First-principles data

Q: What does PBEsol ΔSCF on r2SCAN+rVV10 geometries give for a surface Ga atom (bonded to 5 O; 4.4 Å below the adsorbate-free surface's top heavy atom) beside intact adsorbed BCl3 on amorphous InGaZnO4 with 6.9 OH groups/nm² (adsorption density 0.86 nm⁻²) (remark: its lab check passed, but had no case like this; one small patch, and a learned potential made the glass; the surface is metastable, as it has a lower form; its calibration, in a metal, may not carry over; a bond of the surface opens)?
A: The Ga 2p3/2 BE (vs. E_vac of the adsorbate-free surface, one-point calibration to experiment) is 1121.70 eV.